DFT results

amorphous SiO2 with 4.1 OH per 100 Å² of surface, reaction O-H* + MoO2Cl2 → O-MoO2Cl* + HCl at a full inhibitor layer of benzotriazole (bound by benzotriazole + OH* → C6H4N3* + H2O; 2.1 per nm²), less one molecule per cell,, surface cell area 1.45 nm², p = 10 Pa / transition-state theory on r²SCAN+rVV10 (remark: not checked against measurements; one patch of a glass that a learned potential made; the reference layer relaxed to a lower form; the slab has a lower form; with estimated vibrations) / log10 k_des (k_des in s⁻¹) for the gaseous product at 400 °C: 12.8 / log10 γ (γ = reaction probability per collision) at 400 °C: -6.0
amorphous Si3N4 with 4.3 NH2 and 4.3 NH per nm², reaction N-H* + Hf(OiPr)4 → N-Hf(OiPr)3* + iPrOH (Hf(OiPr)4 = tetraisopropoxohafnium), 2.33 nm² cell, gas at 10 Pa / transition-state theory on ωB97M-V//r²SCAN+rVV10 (remark: not checked against measurements; its edge-sharing tetrahedra may be unusually reactive; one patch of a glass that a learned potential made; the slab has a lower form) / log10 k_des (k_des in s⁻¹) for the gaseous product at 250 °C: 12.8